DFT results

Formula & Symmetry & System & Functional & Lattice constant a [Å] & Lattice parameter c [Å] & Density [g/cm^3] & Average nearest-neighbor distance [Å] & Smallest first-neighbour distance of tellurium [Å] & Longest Te bond length in the first coordination shell [Å] \\
\hline
InGa3TeSe3 & #156 & biaxial ε∥ = +1.5%, (0001) plane & PBE+D3(BJ) & 3.972 & 16.18 & 5.172 & 2.555 & 2.648 & 2.648 \\